r²SCAN on HSE06 geometries run on HfSiO4 in I41/amd, N on O's site next to Y on Hf's site, charge 0, spin 1, about Cs symmetry (remark: such values missed their lab check; not corrected for spin contamination) finished: electron spin dipole-dipole part of the fine-structure parameter D = 44505 MHz, magnitude of the zero-field splitting parameter E (spin-spin contribution only) = 237 MHz
DD-PBE0 on HSE06 geometries run on β-silicon carbide, P–vacancy defect pair (P_{Si}–Va_{Si}), 3C stacking, Q = -1 e, electron spin 1, symmetry ≈ Cs (remark: such values missed their lab check; not corrected for spin contamination; values under 150 MHz may be the supercell's) finished: electron spin dipole-dipole part of the fine-structure parameter D = 1852 MHz, magnitude of the zero-field splitting parameter E (spin-spin contribution only) = 53 MHz
DD-PBE0 on HSE06 geometries run on beta-Ga2O3 in C2/m, N on O's site next to Zn on Ga's site, charge +2, spin 1, on the Ga site with 4 O at a mean 1.84 Å and the O site with 3 Ga at a mean 1.91 Å, about C1 symmetry (remark: such values missed their lab check; the ground state is unsure; not corrected for spin contamination) finished: electron spin dipole-dipole part of the fine-structure parameter D = 37673 MHz, magnitude of the zero-field splitting parameter E (spin-spin contribution only) = 227 MHz
PBEsol on HSE06 geometries run on C (carbon) in #227, substitutional In atom (In_{C}), defect charge +1, total spin 1, approximate point group C3v (remark: such values missed their lab check; not corrected for spin contamination) finished: electron spin dipole-dipole part of the fine-structure parameter D = 1343 MHz, magnitude of the zero-field splitting parameter E (spin-spin contribution only) = 0.00 MHz